{"compound": "α-quartz SiO2", "space_group": "P3221", "system": "P on Si's site next to a vacancy of Si, net spin 2 μB at charge +1 and 1 μB at charge 0", "method": "r2SCAN", "remark": "one vibration describes it poorly; from an extrapolated curve; such values missed their lab check", "SHR in charge state +1, from the geometry of charge state 0": 33, "SHR in charge state 0, from the geometry of charge state +1": 66}